Relaxed structures from a DFT study of Ni substituting for Al at the coincidence interface of RuAl(110) with Ti-terminated TiN(111)

They can include metastable forms and reference structures, such as a clean host or a free molecule. Learned potentials proposed many of the starting structures, and made any amorphous part.

A periodic cell (Al77N63NiRu78Ti84), relaxed in r2SCAN with the first 68 atoms held:
303
Lattice="-2.9827 8.4365 0 -17.8964 -4.2182 0 0.049 0.2962 22.4024" pbc="T T T"
N -12.57 -0.913 18.349
N -15.535 -0.338 18.343
N -14.607 4.693 18.337
N -14.542 -3.151 18.364
N -17.485 -2.55 18.403
N -9.612 -1.518 18.416
N -18.515 0.248 18.357
N -7.617 0.705 18.439
N -10.617 1.309 18.4
N -13.598 1.882 18.378
N -16.556 2.457 18.387
N -19.497 3.048 18.406
N -8.658 3.514 18.415
N -11.647 4.104 18.364
N -3.623 5.074 18.389
N -6.622 5.694 18.447
N -4.571 7.875 18.431
N -4.587 0.071 18.464
N -2.596 2.283 18.455
N -5.631 2.909 18.454
N -9.627 6.313 18.472
Ti -12.896 -2.577 19.523
Ti -15.791 -1.997 19.533
Ti -11.995 2.434 19.497
Ti -0.883 2.808 19.515
Ti -14.958 3.036 19.514
Ti -12.997 5.222 19.54
Ti -4.922 6.165 19.546
Ti -7.98 -0.923 19.558
Ti -10.929 -0.317 19.562
Ti -13.887 0.222 19.587
Ti -2.849 0.608 19.623
Ti -16.855 0.752 19.596
Ti -5.904 1.201 19.615
Ti -8.972 1.828 19.593
Ti -3.946 3.429 19.582
Ti -17.883 3.623 19.553
Ti -7.011 4.033 19.61
Ti -10.038 4.619 19.611
Ti -1.94 5.539 19.564
Ti -7.95 6.827 19.589
Ti -2.895 8.449 19.572
Ru -15.34 4.634 21.64
Ru -18.453 4.808 21.649
Ru -12.335 0.42 21.672
Ru -9.36 0.365 21.673
Ru -15.378 0.53 21.69
Ru -18.414 0.641 21.697
Ru -0.652 0.641 21.748
Ru -12.19 4.625 21.726
Ru -3.452 4.836 21.716
Ru -6.486 0.363 21.788
Ru -9.165 4.659 21.817
Ru -6.302 4.822 21.774
Al -10.859 -1.746 21.929
Al -13.932 -1.593 21.899
Al -17.003 -1.483 21.92
Ru -3.638 0.549 21.852
Al -13.752 2.548 21.922
Al -10.732 2.527 21.921
Al -16.845 2.63 21.941
Al -7.798 2.546 21.99
Al -4.996 2.647 22.024
Al -2.088 2.718 21.974
Al -19.919 2.755 21.967
Al -10.791 6.669 22.092
Al -4.99 6.977 22.1
Al -7.888 6.814 22.215
Al -16.953 -3.952 1.535
Ru -15.446 -1.88 1.533
Ru -12.422 -1.936 1.527
Al -16.932 0.245 1.511
Al -13.907 0.187 1.497
Al -10.906 0.156 1.514
Ru -15.396 2.307 1.544
Al -16.915 4.435 1.49
Al -13.887 4.38 1.509
Al -2.03 4.484 1.545
Ru -9.429 -1.962 1.603
Ru -18.443 -1.841 1.588
Al -7.959 0.174 1.608
Al -2.047 0.269 1.625
Ru -12.384 2.271 1.559
Ru -9.416 2.278 1.603
Ru -6.465 2.312 1.648
Ru -18.424 2.362 1.562
Ru -3.512 2.355 1.635
Al -10.885 4.366 1.604
Al -4.968 4.453 1.624
Ru -3.508 6.6 1.639
Al -5.021 0.218 1.682
Al -7.906 4.405 1.669
Ru -9.442 6.494 1.735
Ru -6.462 6.566 1.742
Al -13.923 -1.903 3.645
Ru -18.416 0.224 3.649
Ru -15.416 0.21 3.615
Ru -12.417 0.196 3.623
Ru -18.402 4.438 3.635
Ru -15.412 4.421 3.625
Al -16.918 -1.89 3.679
Al -10.934 -1.916 3.685
Ru -9.444 0.195 3.687
Ru -0.51 0.232 3.695
Al -19.892 2.336 3.724
Al -16.912 2.322 3.664
Al -13.912 2.308 3.667
Al -10.925 2.306 3.716
Al -2.009 2.331 3.743
Ru -12.427 4.405 3.676
Ru -9.443 4.41 3.743
Ru -3.486 4.445 3.711
Ru -6.483 0.206 3.758
Ru -3.496 0.224 3.757
Al -7.958 2.314 3.77
Al -4.983 2.326 3.783
Ru -6.457 4.434 3.756
Al -10.954 6.523 3.781
Al -7.961 6.538 3.839
Al -4.965 6.551 3.811
Al -16.915 0.195 5.713
Al -13.913 0.207 5.699
Al -16.901 4.42 5.736
Ru -18.391 -1.921 5.821
Ru -15.407 -1.913 5.76
Ru -12.425 -1.891 5.767
Ru -9.457 -1.88 5.842
Al -10.928 0.22 5.755
Al -1.983 0.201 5.838
Ru -18.395 2.3 5.806
Ru -15.425 2.31 5.769
Ru -12.44 2.321 5.8
Al -19.875 4.415 5.773
Al -13.927 4.43 5.756
Al -10.963 4.44 5.816
Al -1.989 4.41 5.794
Al -7.985 0.226 5.861
Al -4.984 0.216 5.876
Ru -9.458 2.332 5.869
Ru -6.477 2.328 5.9
Ru -3.482 2.308 5.882
Al -7.974 4.439 5.86
Al -4.969 4.425 5.854
Ru -6.465 6.539 5.908
Ru -3.465 6.523 5.87
Ru -9.469 6.555 5.904
Al -13.881 -1.91 7.828
Ru -15.407 0.175 7.785
Ru -12.387 0.24 7.84
Al -16.852 -1.96 7.891
Al -10.942 -1.892 7.898
Ru -18.369 0.144 7.881
Ru -0.457 0.151 7.928
Al -16.915 2.286 7.894
Al -13.974 2.327 7.851
Al -10.999 2.38 7.939
Ru -18.371 4.389 7.881
Ru -15.423 4.424 7.87
Ru -12.473 4.459 7.929
Ru -3.461 0.194 7.984
Ru -9.537 0.266 8.006
Ru -6.497 0.251 7.996
Al -19.851 2.261 7.971
Al -4.97 2.314 8.024
Al -1.947 2.263 7.981
Al -8.01 2.363 8.013
Ru -6.49 4.441 7.97
Ru -3.458 4.387 7.953
Ru -9.505 4.485 7.97
Al -4.951 6.504 8.007
Al -10.988 6.599 7.996
Al -7.98 6.568 8.022
Al -13.924 0.229 9.715
Al -16.834 0.061 9.823
Al -19.744 4.323 9.944
Al -1.917 4.289 9.949
Al -16.839 4.385 9.891
Al -14.045 4.506 9.93
Al -1.847 0.095 9.997
Al -4.927 0.207 10.019
Ni -11.064 0.414 10.038
Al -8 0.375 10.018
Al -4.992 4.424 9.971
Al -11.111 4.537 10.003
Al -8.077 4.518 9.992
Ru -15.202 -1.949 10.063
Ru -12.358 -1.745 10.094
Ru -15.52 2.218 10.14
Ru -12.657 2.384 10.086
Ru -18.197 -2.032 10.168
Ru -9.518 -1.717 10.22
Ru -18.376 2.202 10.198
Ru -9.655 2.449 10.185
Ru -3.42 6.404 10.218
Ru -6.46 6.523 10.224
Ru -9.512 6.637 10.243
Ru -3.386 2.24 10.267
Ru -6.493 2.425 10.269
Ti -12.944 -2.581 12.275
Ti -16.004 -1.987 12.29
Ti -10.868 -0.454 12.267
Ti -13.89 0.233 12.328
Ti -11.788 2.426 12.28
Ti -1.043 2.827 12.344
Ti -14.824 3.027 12.3
Ti -17.894 3.631 12.334
Ti -12.862 5.228 12.312
Ti -2.001 5.738 12.349
Ti -4.982 6.305 12.32
Ti -7.948 6.832 12.328
Ti -7.917 -1.065 12.354
Ti -3.063 0.617 12.381
Ti -16.915 0.895 12.369
Ti -5.957 1.197 12.39
Ti -8.839 1.831 12.371
Ti -3.954 3.433 12.361
Ti -6.877 4.019 12.397
Ti -9.841 4.617 12.413
Ti -3.059 8.468 12.401
N -14.264 -1.452 13.443
N -12.206 0.737 13.432
N -16.259 -3.661 13.46
N -11.238 -2.086 13.456
N -17.266 -0.817 13.484
N -9.248 0.132 13.485
N -1.37 1.171 13.512
N -15.215 1.365 13.467
N -4.312 1.77 13.55
N -18.215 1.984 13.526
N -10.19 2.948 13.542
N -13.175 3.543 13.488
N -2.34 4.01 13.507
N -16.206 4.152 13.452
N -5.281 4.599 13.526
N -8.238 5.172 13.534
N -11.22 5.743 13.508
N -6.285 -0.469 13.564
N -7.232 2.362 13.571
N -3.322 6.809 13.559
N -6.303 7.393 13.572
Ti -14.587 -3.131 14.639
Ti -17.563 -2.519 14.687
Ti -9.578 -1.543 14.686
Ti -12.567 -0.935 14.658
Ti -15.57 -0.318 14.667
Ti -18.568 0.304 14.701
Ti -7.611 0.678 14.744
Ti -10.572 1.268 14.673
Ti -13.544 1.867 14.654
Ti -2.643 2.298 14.722
Ti -16.532 2.491 14.676
Ti -19.524 3.117 14.708
Ti -11.565 4.091 14.717
Ti -14.57 4.697 14.667
Ti -3.64 5.134 14.716
Ti -6.616 5.709 14.725
Ti -9.579 6.294 14.729
Ti -4.633 7.932 14.748
Ti -4.643 0.084 14.769
Ti -5.608 2.893 14.757
Ti -8.573 3.496 14.762
N -12.904 -2.604 15.901
N -15.882 -2.003 15.92
N -10.921 -0.392 15.925
N -13.898 0.206 15.904
N -16.879 0.808 15.926
N -11.91 2.412 15.927
N -14.892 3.015 15.912
N -17.873 3.627 15.93
N -12.91 5.237 15.929
N -7.936 -0.991 15.976
N -2.972 0.624 15.992
N -5.95 1.225 16.006
N -8.93 1.818 15.974
N -0.977 2.824 15.954
N -3.965 3.431 15.982
N -6.944 4.041 15.998
N -9.926 4.64 15.978
N -1.971 5.638 15.957
N -4.957 6.249 15.987
N -7.936 6.849 16.005
N -2.964 8.453 15.96
Ti -14.212 -1.465 17.142
Ti -13.265 3.557 17.146
Ti -11.24 -2.057 17.167
Ti -17.205 -0.875 17.167
Ti -6.283 -0.451 17.239
Ti -9.282 0.163 17.209
Ti -12.26 0.759 17.178
Ti -1.291 1.141 17.228
Ti -15.221 1.347 17.188
Ti -18.197 1.922 17.198
Ti -7.271 2.356 17.241
Ti -10.273 2.961 17.188
Ti -2.313 3.941 17.208
Ti -16.229 4.163 17.153
Ti -5.304 4.565 17.237
Ti -19.193 4.759 17.194
Ti -11.269 5.78 17.221
Ti -3.269 6.755 17.213
Ti -6.265 7.377 17.247
Ti -4.269 1.753 17.27
Ti -8.297 5.192 17.257

A periodic cell (Al77N63NiRu78Ti84), relaxed in r2SCAN with the first 68 atoms held:
303
Lattice="-2.9827 8.4365 0 -17.8964 -4.2182 0 0.049 0.2962 22.4024" pbc="T T T"
N -12.57 -0.913 18.349
N -15.535 -0.338 18.343
N -14.607 4.693 18.337
N -14.542 -3.151 18.364
N -17.485 -2.55 18.403
N -9.612 -1.518 18.416
N -18.515 0.248 18.357
N -7.617 0.705 18.439
N -10.617 1.309 18.4
N -13.598 1.882 18.378
N -16.556 2.457 18.387
N -19.497 3.048 18.406
N -8.658 3.514 18.415
N -11.647 4.104 18.364
N -3.623 5.074 18.389
N -6.622 5.694 18.447
N -4.571 7.875 18.431
N -4.587 0.071 18.464
N -2.596 2.283 18.455
N -5.631 2.909 18.454
N -9.627 6.313 18.472
Ti -12.896 -2.577 19.523
Ti -15.791 -1.997 19.533
Ti -11.995 2.434 19.497
Ti -0.883 2.808 19.515
Ti -14.958 3.036 19.514
Ti -12.997 5.222 19.54
Ti -4.922 6.165 19.546
Ti -7.98 -0.923 19.558
Ti -10.929 -0.317 19.562
Ti -13.887 0.222 19.587
Ti -2.849 0.608 19.623
Ti -16.855 0.752 19.596
Ti -5.904 1.201 19.615
Ti -8.972 1.828 19.593
Ti -3.946 3.429 19.582
Ti -17.883 3.623 19.553
Ti -7.011 4.033 19.61
Ti -10.038 4.619 19.611
Ti -1.94 5.539 19.564
Ti -7.95 6.827 19.589
Ti -2.895 8.449 19.572
Ru -15.34 4.634 21.64
Ru -18.453 4.808 21.649
Ru -12.335 0.42 21.672
Ru -9.36 0.365 21.673
Ru -15.378 0.53 21.69
Ru -18.414 0.641 21.697
Ru -0.652 0.641 21.748
Ru -12.19 4.625 21.726
Ru -3.452 4.836 21.716
Ru -6.486 0.363 21.788
Ru -9.165 4.659 21.817
Ru -6.302 4.822 21.774
Al -10.859 -1.746 21.929
Al -13.932 -1.593 21.899
Al -17.003 -1.483 21.92
Ru -3.638 0.549 21.852
Al -13.752 2.548 21.922
Al -10.732 2.527 21.921
Al -16.845 2.63 21.941
Al -7.798 2.546 21.99
Al -4.996 2.647 22.024
Al -2.088 2.718 21.974
Al -19.919 2.755 21.967
Al -10.791 6.669 22.092
Al -4.99 6.977 22.1
Al -7.888 6.814 22.215
Al -16.952 -3.951 1.537
Ru -15.446 -1.879 1.535
Ru -12.424 -1.934 1.528
Al -16.935 0.246 1.508
Al -13.909 0.188 1.494
Al -10.908 0.157 1.511
Ru -15.398 2.309 1.543
Al -16.916 4.435 1.493
Al -13.889 4.381 1.508
Al -2.029 4.485 1.547
Ru -9.43 -1.961 1.604
Ru -18.443 -1.841 1.588
Al -7.959 0.175 1.605
Al -2.045 0.269 1.626
Ru -12.385 2.273 1.557
Ru -9.415 2.279 1.601
Ru -6.463 2.312 1.647
Ru -18.425 2.362 1.562
Ru -3.51 2.356 1.635
Al -10.887 4.366 1.602
Al -4.966 4.454 1.625
Ru -3.507 6.601 1.64
Al -5.017 0.219 1.68
Al -7.902 4.406 1.665
Ru -9.441 6.494 1.736
Ru -6.46 6.567 1.742
Al -13.923 -1.903 3.65
Ru -15.424 0.21 3.608
Ru -12.418 0.195 3.617
Ru -18.403 4.443 3.64
Ru -15.413 4.419 3.626
Al -16.919 -1.889 3.683
Al -10.937 -1.915 3.687
Ru -18.415 0.226 3.652
Ru -9.446 0.195 3.681
Ru -0.509 0.232 3.697
Al -19.891 2.337 3.726
Al -16.916 2.325 3.665
Al -13.917 2.307 3.663
Al -10.926 2.306 3.71
Al -2.007 2.333 3.744
Ru -12.43 4.403 3.672
Ru -9.442 4.415 3.737
Ru -3.484 4.446 3.715
Ru -6.479 0.205 3.751
Ru -3.494 0.225 3.757
Al -7.955 2.314 3.765
Al -4.979 2.327 3.782
Ru -6.455 4.434 3.756
Al -10.958 6.524 3.783
Al -7.957 6.539 3.84
Al -4.963 6.551 3.813
Al -16.913 0.197 5.72
Al -13.93 0.21 5.673
Al -10.937 0.224 5.747
Al -16.902 4.422 5.736
Ru -18.391 -1.919 5.826
Ru -15.409 -1.903 5.771
Ru -12.427 -1.885 5.776
Ru -9.462 -1.883 5.844
Al -7.973 0.226 5.839
Al -1.981 0.202 5.839
Ru -18.395 2.302 5.81
Ru -15.428 2.308 5.772
Ru -12.446 2.323 5.79
Al -19.873 4.42 5.775
Al -13.935 4.435 5.753
Al -10.964 4.439 5.809
Al -1.984 4.412 5.802
Al -4.981 0.216 5.873
Ru -9.458 2.342 5.853
Ru -6.473 2.33 5.896
Ru -3.48 2.31 5.884
Al -7.97 4.441 5.858
Al -4.967 4.426 5.858
Ru -6.463 6.54 5.91
Ru -3.463 6.524 5.872
Ru -9.469 6.554 5.902
Al -13.887 -1.92 7.846
Ru -15.372 0.184 7.811
Ru -12.499 0.249 7.809
Al -16.845 -1.952 7.894
Al -10.952 -1.856 7.913
Ru -18.352 0.147 7.89
Ru -0.453 0.153 7.931
Ru -9.497 0.276 7.924
Al -16.908 2.289 7.894
Al -13.983 2.353 7.863
Al -11.013 2.378 7.916
Ru -18.372 4.387 7.885
Ru -15.422 4.438 7.876
Ru -12.472 4.475 7.918
Ru -6.485 0.25 7.992
Ru -3.456 0.192 7.983
Al -19.848 2.257 7.975
Al -4.969 2.314 8.026
Al -1.943 2.265 7.983
Al -8.002 2.368 8.01
Ru -6.488 4.441 7.974
Ru -3.453 4.385 7.959
Ru -9.506 4.476 7.96
Al -4.947 6.503 8.009
Al -10.982 6.599 8.007
Al -7.98 6.562 8.023
Al -16.799 0.058 9.84
Ni -13.939 0.234 9.814
Al -11.094 0.391 9.84
Al -19.743 4.315 9.946
Al -16.843 4.391 9.892
Al -14.031 4.512 9.922
Al -1.847 0.092 9.999
Al -4.921 0.204 10.02
Al -8.003 0.359 9.989
Al -1.906 4.288 9.952
Al -4.993 4.417 9.975
Al -11.107 4.528 9.997
Al -8.09 4.498 9.994
Ru -15.191 -1.935 10.063
Ru -12.39 -1.746 10.143
Ru -12.701 2.39 10.104
Ru -18.191 -2.034 10.167
Ru -9.508 -1.744 10.242
Ru -18.365 2.199 10.196
Ru -15.513 2.221 10.156
Ru -9.658 2.418 10.184
Ru -3.416 6.401 10.22
Ru -6.459 6.516 10.226
Ru -9.508 6.629 10.245
Ru -3.381 2.242 10.267
Ru -6.501 2.413 10.275
Ti -13.895 0.218 12.2
Ti -12.938 -2.589 12.285
Ti -16.001 -1.994 12.281
Ti -11.803 2.439 12.291
Ti -1.043 2.824 12.344
Ti -14.84 3.027 12.292
Ti -17.893 3.631 12.335
Ti -12.868 5.229 12.319
Ti -1.999 5.736 12.349
Ti -4.982 6.303 12.321
Ti -7.949 6.833 12.329
Ti -7.921 -1.063 12.356
Ti -10.86 -0.453 12.36
Ti -3.062 0.615 12.382
Ti -16.917 0.893 12.374
Ti -5.956 1.197 12.393
Ti -8.837 1.837 12.374
Ti -3.952 3.431 12.363
Ti -6.878 4.021 12.401
Ti -9.84 4.62 12.419
Ti -3.059 8.467 12.402
N -14.259 -1.445 13.431
N -12.222 0.736 13.417
N -11.238 -2.085 13.472
N -17.266 -0.82 13.479
N -9.238 0.139 13.498
N -1.369 1.169 13.513
N -15.206 1.357 13.451
N -18.217 1.982 13.525
N -10.191 2.952 13.546
N -13.181 3.539 13.489
N -2.339 4.008 13.508
N -16.211 4.147 13.462
N -5.28 4.598 13.528
N -19.243 4.773 13.46
N -8.238 5.174 13.537
N -11.219 5.746 13.513
N -6.283 -0.469 13.566
N -4.311 1.769 13.551
N -7.228 2.363 13.577
N -3.323 6.807 13.559
N -6.302 7.393 13.573
Ti -14.589 -3.138 14.636
Ti -15.568 -0.321 14.649
Ti -13.542 1.855 14.633
Ti -17.56 -2.518 14.686
Ti -9.576 -1.545 14.698
Ti -12.577 -0.929 14.659
Ti -18.569 0.301 14.704
Ti -7.617 0.676 14.742
Ti -10.559 1.281 14.69
Ti -2.643 2.296 14.722
Ti -16.538 2.494 14.678
Ti -19.524 3.115 14.707
Ti -11.566 4.091 14.722
Ti -14.568 4.699 14.67
Ti -3.64 5.133 14.717
Ti -6.615 5.71 14.726
Ti -9.576 6.296 14.733
Ti -4.632 7.932 14.75
Ti -4.642 0.085 14.771
Ti -5.605 2.893 14.76
Ti -8.571 3.499 14.765
N -12.906 -2.603 15.901
N -15.88 -2.002 15.916
N -10.924 -0.391 15.928
N -13.902 0.206 15.899
N -16.877 0.806 15.922
N -11.916 2.411 15.927
N -14.893 3.011 15.909
N -17.873 3.626 15.931
N -12.91 5.234 15.933
N -7.934 -0.99 15.98
N -2.971 0.624 15.993
N -5.948 1.225 16.008
N -8.928 1.821 15.978
N -0.975 2.823 15.954
N -3.963 3.431 15.983
N -6.943 4.042 15.999
N -9.927 4.641 15.98
N -1.969 5.637 15.957
N -4.957 6.249 15.988
N -7.935 6.849 16.006
N -2.964 8.453 15.96
Ti -14.213 -1.464 17.137
Ti -13.266 3.556 17.146
Ti -11.241 -2.057 17.169
Ti -17.204 -0.875 17.166
Ti -6.281 -0.45 17.242
Ti -9.282 0.163 17.213
Ti -12.262 0.759 17.176
Ti -1.29 1.141 17.228
Ti -15.22 1.344 17.184
Ti -18.196 1.922 17.198
Ti -7.272 2.355 17.239
Ti -10.273 2.961 17.187
Ti -2.312 3.941 17.207
Ti -16.231 4.163 17.153
Ti -5.304 4.565 17.238
Ti -19.193 4.759 17.193
Ti -11.269 5.78 17.223
Ti -3.269 6.755 17.213
Ti -6.265 7.377 17.247
Ti -4.267 1.754 17.272
Ti -8.296 5.193 17.258

A periodic cell (Al77N63NiRu78Ti84), relaxed in r2SCAN with the first 68 atoms held:
303
Lattice="-2.9827 8.4365 0 -17.8964 -4.2182 0 0.049 0.2962 22.4024" pbc="T T T"
N -12.57 -0.913 18.349
N -15.535 -0.338 18.343
N -14.607 4.693 18.337
N -14.542 -3.151 18.364
N -17.485 -2.55 18.403
N -9.612 -1.518 18.416
N -18.515 0.248 18.357
N -7.617 0.705 18.439
N -10.617 1.309 18.4
N -13.598 1.882 18.378
N -16.556 2.457 18.387
N -19.497 3.048 18.406
N -8.658 3.514 18.415
N -11.647 4.104 18.364
N -3.623 5.074 18.389
N -6.622 5.694 18.447
N -4.571 7.875 18.431
N -4.587 0.071 18.464
N -2.596 2.283 18.455
N -5.631 2.909 18.454
N -9.627 6.313 18.472
Ti -12.896 -2.577 19.523
Ti -15.791 -1.997 19.533
Ti -11.995 2.434 19.497
Ti -0.883 2.808 19.515
Ti -14.958 3.036 19.514
Ti -12.997 5.222 19.54
Ti -4.922 6.165 19.546
Ti -7.98 -0.923 19.558
Ti -10.929 -0.317 19.562
Ti -13.887 0.222 19.587
Ti -2.849 0.608 19.623
Ti -16.855 0.752 19.596
Ti -5.904 1.201 19.615
Ti -8.972 1.828 19.593
Ti -3.946 3.429 19.582
Ti -17.883 3.623 19.553
Ti -7.011 4.033 19.61
Ti -10.038 4.619 19.611
Ti -1.94 5.539 19.564
Ti -7.95 6.827 19.589
Ti -2.895 8.449 19.572
Ru -15.34 4.634 21.64
Ru -18.453 4.808 21.649
Ru -12.335 0.42 21.672
Ru -9.36 0.365 21.673
Ru -15.378 0.53 21.69
Ru -18.414 0.641 21.697
Ru -0.652 0.641 21.748
Ru -12.19 4.625 21.726
Ru -3.452 4.836 21.716
Ru -6.486 0.363 21.788
Ru -9.165 4.659 21.817
Ru -6.302 4.822 21.774
Al -10.859 -1.746 21.929
Al -13.932 -1.593 21.899
Al -17.003 -1.483 21.92
Ru -3.638 0.549 21.852
Al -13.752 2.548 21.922
Al -10.732 2.527 21.921
Al -16.845 2.63 21.941
Al -7.798 2.546 21.99
Al -4.996 2.647 22.024
Al -2.088 2.718 21.974
Al -19.919 2.755 21.967
Al -10.791 6.669 22.092
Al -4.99 6.977 22.1
Al -7.888 6.814 22.215
Al -16.952 -3.956 1.536
Ru -15.444 -1.885 1.535
Ru -12.421 -1.941 1.528
Al -16.933 0.241 1.507
Al -13.906 0.183 1.494
Al -10.905 0.152 1.512
Ru -15.397 2.303 1.541
Al -16.914 4.43 1.492
Al -13.887 4.375 1.506
Al -2.031 4.479 1.545
Ru -9.428 -1.968 1.605
Ru -18.442 -1.846 1.589
Al -7.955 0.17 1.605
Al -2.045 0.264 1.626
Ru -12.382 2.266 1.555
Ru -9.412 2.274 1.601
Ru -6.462 2.308 1.647
Ru -18.424 2.357 1.562
Ru -3.51 2.35 1.635
Al -10.883 4.361 1.602
Al -4.968 4.448 1.626
Ru -3.508 6.595 1.64
Al -5.017 0.214 1.681
Al -7.903 4.401 1.667
Ru -9.44 6.488 1.736
Ru -6.46 6.561 1.742
Al -13.918 -1.913 3.647
Ru -18.417 0.215 3.647
Ru -15.42 0.198 3.608
Ru -12.415 0.189 3.618
Ru -18.399 4.429 3.637
Ru -15.407 4.409 3.625
Al -16.917 -1.901 3.681
Al -10.932 -1.922 3.689
Ru -9.438 0.185 3.682
Ru -0.507 0.222 3.697
Al -19.89 2.327 3.725
Al -16.912 2.313 3.662
Al -13.915 2.297 3.657
Al -10.92 2.296 3.708
Al -2.008 2.322 3.744
Ru -12.428 4.397 3.67
Ru -9.439 4.404 3.741
Ru -3.486 4.437 3.713
Ru -6.474 0.193 3.754
Ru -3.492 0.215 3.758
Al -7.95 2.304 3.767
Al -4.98 2.317 3.783
Ru -6.458 4.424 3.76
Al -10.951 6.514 3.785
Al -7.957 6.528 3.842
Al -4.965 6.541 3.813
Al -16.916 0.182 5.706
Al -13.922 0.195 5.675
Al -10.922 0.209 5.737
Al -16.896 4.406 5.74
Ru -18.388 -1.934 5.823
Ru -15.403 -1.929 5.762
Ru -12.419 -1.91 5.772
Ru -9.451 -1.902 5.848
Al -7.963 0.214 5.839
Al -1.98 0.189 5.839
Ru -18.392 2.287 5.807
Ru -15.423 2.3 5.763
Ru -12.442 2.322 5.777
Al -19.87 4.402 5.777
Al -13.917 4.42 5.766
Al -10.956 4.426 5.817
Al -1.988 4.398 5.795
Al -4.981 0.201 5.875
Ru -9.452 2.334 5.855
Ru -6.47 2.318 5.903
Ru -3.48 2.296 5.884
Al -7.978 4.428 5.874
Al -4.968 4.414 5.857
Ru -9.464 6.53 5.91
Ru -6.464 6.526 5.914
Ru -3.463 6.511 5.871
Al -13.878 -1.937 7.839
Ru -15.417 0.158 7.773
Ru -12.441 0.221 7.777
Al -13.967 2.321 7.845
Al -16.85 -1.978 7.894
Al -10.926 -1.894 7.911
Ru -18.368 0.131 7.879
Ru -0.453 0.136 7.931
Ru -9.469 0.254 7.923
Al -16.905 2.276 7.896
Al -11.005 2.343 7.901
Ru -18.362 4.371 7.886
Ru -15.399 4.414 7.875
Ru -6.473 0.234 8.001
Ru -3.455 0.174 7.984
Al -19.847 2.246 7.973
Al -1.946 2.248 7.983
Al -4.966 2.302 8.029
Al -8 2.357 8.007
Ru -12.42 4.447 7.954
Ru -6.496 4.429 7.975
Ru -3.459 4.373 7.956
Ru -9.558 4.455 8.031
Al -7.988 6.538 8.028
Al -4.948 6.488 8.008
Al -10.972 6.577 8.016
Al -13.936 0.193 9.697
Al -16.831 0.043 9.824
Al -11.05 0.357 9.823
Al -19.741 4.304 9.946
Al -1.91 4.279 9.949
Al -16.815 4.371 9.895
Al -13.989 4.487 9.928
Al -1.849 0.078 9.999
Al -4.916 0.196 10.024
Al -7.993 0.352 9.991
Al -4.997 4.407 9.973
Al -8.086 4.486 10.006
Ru -15.202 -1.974 10.067
Ru -12.344 -1.785 10.119
Ru -15.504 2.194 10.141
Ru -12.642 2.38 10.072
Ru -18.199 -2.05 10.17
Ru -9.463 -1.767 10.225
Ru -18.366 2.189 10.198
Ru -9.669 2.414 10.162
Ni -11.111 4.49 10.216
Ru -3.419 6.388 10.219
Ru -6.462 6.505 10.223
Ru -3.384 2.233 10.266
Ru -6.501 2.403 10.272
Ru -9.528 6.603 10.252
Ti -12.954 -2.577 12.3
Ti -16.006 -1.988 12.293
Ti -7.924 -1.058 12.35
Ti -13.884 0.238 12.318
Ti -8.841 1.84 12.348
Ti -11.8 2.437 12.282
Ti -1.042 2.826 12.343
Ti -14.827 3.028 12.299
Ti -17.897 3.633 12.334
Ti -12.853 5.233 12.314
Ti -2.001 5.738 12.347
Ti -4.985 6.304 12.318
Ti -7.959 6.829 12.32
Ti -10.871 -0.456 12.352
Ti -3.063 0.615 12.381
Ti -16.916 0.897 12.366
Ti -5.956 1.201 12.39
Ti -3.952 3.434 12.361
Ti -6.885 4.027 12.408
Ti -9.871 4.629 12.357
Ti -3.061 8.468 12.401
N -14.27 -1.445 13.449
N -12.209 0.745 13.437
N -16.262 -3.66 13.461
N -11.239 -2.082 13.469
N -17.266 -0.815 13.483
N -9.245 0.143 13.492
N -1.37 1.171 13.513
N -15.214 1.366 13.466
N -4.312 1.771 13.55
N -18.215 1.985 13.525
N -10.194 2.961 13.53
N -13.176 3.546 13.486
N -2.338 4.01 13.507
N -16.207 4.152 13.455
N -5.283 4.599 13.525
N -8.247 5.176 13.529
N -11.222 5.747 13.507
N -6.286 -0.468 13.561
N -7.234 2.365 13.571
N -3.324 6.809 13.558
N -6.306 7.393 13.57
Ti -14.588 -3.132 14.643
Ti -17.564 -2.518 14.687
Ti -9.577 -1.539 14.703
Ti -12.57 -0.926 14.668
Ti -15.571 -0.318 14.666
Ti -18.568 0.304 14.701
Ti -7.618 0.682 14.737
Ti -10.571 1.279 14.684
Ti -13.54 1.868 14.651
Ti -2.645 2.298 14.721
Ti -16.532 2.497 14.675
Ti -19.525 3.117 14.707
Ti -11.564 4.095 14.717
Ti -14.565 4.705 14.668
Ti -3.641 5.134 14.715
Ti -6.613 5.715 14.727
Ti -9.579 6.294 14.727
Ti -4.633 7.934 14.748
Ti -4.644 0.085 14.768
Ti -5.608 2.895 14.758
Ti -8.575 3.501 14.754
N -12.905 -2.602 15.906
N -15.883 -2.001 15.921
N -10.921 -0.388 15.932
N -13.901 0.21 15.906
N -16.88 0.809 15.926
N -11.911 2.416 15.929
N -14.893 3.016 15.912
N -17.874 3.627 15.931
N -12.909 5.237 15.933
N -7.934 -0.988 15.977
N -2.973 0.624 15.993
N -5.95 1.226 16.005
N -8.93 1.823 15.972
N -0.978 2.824 15.954
N -3.965 3.432 15.982
N -6.948 4.043 15.995
N -9.926 4.642 15.975
N -1.971 5.638 15.957
N -4.959 6.249 15.987
N -7.937 6.849 16.003
N -2.965 8.453 15.96
Ti -14.214 -1.465 17.144
Ti -13.265 3.558 17.146
Ti -11.241 -2.057 17.17
Ti -17.206 -0.875 17.168
Ti -6.283 -0.45 17.238
Ti -9.281 0.165 17.209
Ti -12.26 0.76 17.18
Ti -1.291 1.141 17.228
Ti -15.221 1.346 17.188
Ti -18.197 1.923 17.198
Ti -7.272 2.356 17.238
Ti -10.272 2.963 17.185
Ti -2.313 3.942 17.207
Ti -16.23 4.163 17.154
Ti -5.305 4.564 17.237
Ti -19.193 4.76 17.193
Ti -11.269 5.78 17.221
Ti -3.271 6.755 17.212
Ti -6.266 7.378 17.246
Ti -4.268 1.754 17.271
Ti -8.297 5.193 17.255
